Simulation summary

When zinc-blende GaN (space group F-43m) (-1.5% uniaxial strain along [111]) is calculated with r2SCAN meta-GGA, the strain energy is 3.172 meV/atom and the uniaxial stress σ (positive in tension) is -5.755 GPa. When PbGe<sub>2</sub>Br<sub>6</sub> (space group C2/m) is calculated with LAK, the m<sub>e</sub>* is 0.95 mₑ. We ran r2SCAN meta-GGA on the Nb-V-Ta compound NbVTa<sub>2</sub> (space group Fm-3m) and found that its electronic DOS in a window of about ±0.2 eV centered on the Fermi energy is 1.520 states/eV per atom, its mean carrier speed at the Fermi energy is 4.663 10⁵ m/s, its unscreened plasma energy averaged over polarisation directions is 7.999 eV and its product of resistivity and electron mean free path, averaged over directions is 4.258 10⁻¹⁶ Ω m². We ran DFT (PBEsol) on ordered KAl<sub>0.5</sub>Ga<sub>0.5</sub>Te<sub>2</sub> (space group I-42m) and found that its orientationally averaged effective hole mass (harmonic average) is 0.564 mₑ, its Hill shear modulus is 13.15 GPa, its polycrystalline Young's modulus (Hill) is 32.65 GPa, its elastic stiffness coefficient c<sub>11</sub> is 34.28 GPa and its elastic stiffness coefficient c<sub>12</sub> is 13.61 GPa. When L12 Rh<sub>3</sub>Ti (uniaxially strained by -1.5% along [111]) is calculated with HSE03 (remark: without LO-TO splitting), the highest-frequency Γ mode without LO–TO splitting is 244 cm⁻¹. When CdGa2Te2Se2 (space group C2) is calculated with PET-OMat-S (machine-learned potential), the lowest zone-center optical phonon frequency (negative if imaginary) is 50.61 cm⁻¹. When Hf<sub>2</sub>WN<sub>3</sub> (hafnium tungsten nitride) (space group I4/mmm) is calculated with r2SCAN meta-GGA, the (ρλ)_c is 126.2 10⁻¹⁶ Ω m². When Sn<sub>2</sub>Cd<sub>3</sub>Se<sub>4</sub>Te (space group R3m) is calculated with DFT (PBEsol), the electronic DOS in a window of about ±0.2 eV centered on the Fermi energy is 0.184 states/eV per atom.